N3ScY2 [P-3m1, trigonal]
functional: r2SCAN meta-GGA
bulk modulus K: 181 GPa

Zn2AsI [I-42d]
functional: r2SCAN meta-GGA
elastic shear modulus: 18 GPa
Young's modulus E: 48 GPa

CHfNTi [R3m, rhombohedral]
functional: r²SCAN+rVV10
elastic shear modulus: 199 GPa
Young's modulus E: 479 GPa

Ti3Nb3Sn2 [R32], (0001) surface
functional: r2SCAN meta-GGA
work function φ: 3.88 eV

O7P2Sb [P2_1/c, monoclinic]
functional: r2SCAN meta-GGA
D_calc: 3.69 g/cc
signed distance to the hull of all other phases (positive above): -11 meV per atom
atomisation energy per atom: 4.97 eV/atom

AsP3Sn2Zn2 [C2, monoclinic]
functional: r2SCAN meta-GGA
ion-clamped dielectric constant (r²SCAN): 11.18

L10 FePd [P4/mmm]
functional: OFR2
heat of formation: -0.04 eV/atom

Al2O7Si2 [C2/c, monoclinic]
functional: Boltzmann equation in r²SCAN
wave-like tunneling fraction of the lattice thermal conductivity at 300 K from the Boltzmann transport equation with r2SCAN: 2.49 %
ratio of κL in the most conductive direction to that in the least conductive at 300 K (Boltzmann transport, r²SCAN): 1.20
r2SCAN BTE phonon thermal conductivity κph in the direction of poorest heat conduction at 300 K: 20.09 W m-1 K-1
average phonon linewidth-to-frequency ratio at 300 K from the Boltzmann transport equation with r2SCAN: 0.74 %
avg. lattice thermal conductivity (LTC) at 300 K with the r2SCAN meta-GGA: 21.8 W m-1 K-1

InSe3Y [R3m, rhombohedral]
functional: HSE06 hybrid DFT
calculated Eg: 1.48 eV

scandium oxyorthosilicate (Sc2SiO5) [P2_1/c, monoclinic]
functional: r2SCAN meta-GGA
atomic volume: 11.1 Å3/atom

HfLaO6Sb [P312, trigonal]
functional: HSE06 hybrid DFT
calculated minimum direct band gap: 5.25 eV
bandgap calculated with spin–orbit coupling (SOC): 5.19 eV

Hf4N3Sb [P6_3/mmc, hexagonal]
functional: r2SCAN meta-GGA
atomic volume: 14.0 Å3/atom

loellingite iron diarsenide
functional: r2SCAN meta-GGA
ion-clamped dielectric constant (r²SCAN): 21.76

Cu2SSiTe3Zn [P1, triclinic]
functional: r²SCAN+rVV10
atomic volume: 23.8 Å3/atom

CuMgO2 [Cmme, orthorhombic]
functional: r2SCAN meta-GGA
atomic volume: 9.4 Å3/atom

Ga2MgSe2Te2 [C2, monoclinic]
functional: HSE06 hybrid DFT
magnetic moment per atom: 0.00 μ_B/atom